Crystal  Space group  System  Theory  Calculated bandgap [eV]  observed
GaN  R3m  on the lattice of AlN  DFT-LDA  2.41  unstrained GaN (P63mc): band gap = 3.4 eV (bulk)
BaBe2Sb2  I4/mmm  -  SCAN  0.00  -
CuHf₃N₄  Pm-3m  -  HSE06 hybrid DFT  0.00  -
InGa₂AlSb₄  P-42m  +1% biaxial strain in the (001) plane  evGW@r2SCAN  0.76  -
CuC₂N₂Se₂  P-1  -  HISS  1.75  -
LuRu2Ga2B  P4/mmm  -  WC  0.00  -
Ca₂MgSe₃  P-3m1  -  M08-HX  5.37  -
Cd2MnI5Cl  Cm  -  MVS  2.59  -
MoZn₂Al  P4/mmm  -  PBEsol+DMFT  0.00  -
MgCdZn₂S₄  P-42m  -2% biaxial strain in the (001) plane  DFT (PBEsol)  1.97  -
Au3Ag2  C2/m  at 8 GPa  HSE06 hybrid DFT  0.00  -
SiSSe  C2/m  at 4 GPa  RS-DDH  3.04  -
SC16 AlAs  -  -  HSE06 hybrid DFT  1.02  AlAs (F-43m): band gap = 2.16 eV (298 K)
Ga₂BP₃  P3m1  -2.25% biaxial strain in the (0001) plane  TPSSh  1.23  -
LiHgSBr  P3m1  -  MS2  0.69  -
NiAuAl₂  R3m  -  DFT-LDA  0.00  -
CsCd4P2As  P4/mmm  on the lattice of CsMg4P2As  HSE06 hybrid DFT  1.04  -
SnHgS2  P3m1  -  AM05  0.30  -
Mg₂CuInS₄  I-42m  -  r2SCAN+rVV10+SOC  1.47  -
Sb₄SSeTe₄  Cm  -  DFT-LDA  0.41  -
La6AlInC2  Fm-3m  -  N12-SX  0.00  -
SrMgSn  Pnma  -  r2SCAN+D3(BJ)  0.00  -
B8 BaO  -  -  HSE06 hybrid DFT  3.77  BaO (Fm-3m): band gap = 4.2 eV (single crystal)
Mg₂Cd₅STe₆  R3m  +2.4% biaxial strain in the (0001) plane, other dimensions held  HSE06 hybrid DFT  1.25  -
TaMoW₂  Fm-3m  on the lattice of TaNbW2  DFT (PBEsol)  0.00  -
B₂PSb  P-4m2  +3.38% shear strain between [110] and [001]  r2SCAN+D4  0.59  -
Y4AgGa  P4/mmm  -  HSE12s+SOC  0.00  -
YZr₃N₄  Pm-3m  -  HSEsol  0.00  -
Cu₂NiSiO₄  P2/m  +1.6% uniaxial strain along [001]  r2SCAN meta-GGA  1.54  -
La2Co2PbSi  P4mm  on the lattice of La2Co2GeSi  DFT (PBEsol)  0.00  -
La₃N₂S  P-3m1  -  vdW-DF3-opt1  0.00  -
NbMoSi₂  P3m1  -  r2SCAN meta-GGA  0.00  -